{"compound": "TaNbSe2S2I4", "system": "atomically thin sheet, +3% uniaxial strain in its plane, at right angles to a shortest lattice vector", "method": "r2SCAN+rVV10", "electron affinity χ [eV]": 3.73}
{"compound": "HfZrSiGeTe8", "system": "atomically thin sheet, +2% uniaxial strain along a shortest lattice vector", "method": "DFT (PBE)", "electron affinity χ [eV]": 4.02}